formula & space group & case & method & remark & result \\
\hline
monoclinic IrPtNi$_2$Al$_4$ & #8 & Pd$_{Ni}$ (next to 8 Al, 4 Ir, 1 Ni and 1 Pt), sublattice concentration 1/8 & r2SCAN & - & lattice constant a 5.788 Å; lattice constant b 5.783 Å; lattice constant c 6.907 Å; mean distance from the doped site to its 14 nearest neighbours 2.784 Å; change in volume per atom 1.060 % \\
trigonal TiMo$_2$RuN$_4$ (11-20) surface & #164 & 7.1 Å thick layer & r²SCAN+D3(BJ)-ATM & - & surface energy 2.5 J/m2 \\
Mn2IrCo2AuAl2 & P-4m2 & - & PBEsol+DMFT & - & largest lasting moment of a d shell in the paramagnet 3.640 μB; largest instantaneous moment of a d shell 3.781 μB \\
trigonal GaTeSiAs & #156 & 2D slab, 1L & GAM & doubtful: it includes the strain energy of another functional's geometry & formation energy -0.1 eV/atom \\
cubic W$_4$AlSe$_8$ & #216 & Br$_{Se}$ (4-fold site), sublattice concentration 1/16 & r2SCAN & doubtful: the cells may differ in a second way, such as a distortion that only some of them made, so their differences needn't come from the stated change & density of states within about 0.4 eV of the Fermi level 0.402 states/eV per atom \\
Ra2SrPo3 & P-3m1 & (10-10) surface, 4.4 Å film & r2SCAN & - & calculated smallest direct gap 0.439 eV \\
tetragonal Zr$_2$PdS$_4$ & #141 & neutral S$_{i}$, pure-element reservoirs, 28-atom supercell & PET-OMat-S+D3(BJ) (machine-learned potential) & - & formation energy 0.6 eV \\
tetragonal PdCuZnAl (110) surface & #99 & 10.7 Å thick layer & r²SCAN+D3(BJ) & - & work function 4.7 eV \\
tetragonal Cs$_2$CdGeS$_4$ & #82 & - & rSCAN & doubtful: it includes the strain energy of another functional's geometry & formation energy -1.0 eV/atom \\
BaSrMg2Bi4 & I4mm & (100) surface, 9.3 Å film & SOGGA & doubtful: it includes the strain energy of another functional's geometry & surface energy 0.6 J/m2 \\
monoclinic ordered Mg$_{0.5}$Cd$_{0.5}$Se$_{0.75}$Te$_{0.25}$ & #5 & - & PBEsol+SOC & - & calculated widest gap near the Fermi level 1.171 eV; calculated gap between filled and empty levels 1.171 eV \\
tetragonal Cs$_2$NbSeCl$_5$ (100) surface & #107 & 14.6 Å thick layer & r2SCAN & - & ionization potential 6.5 eV \\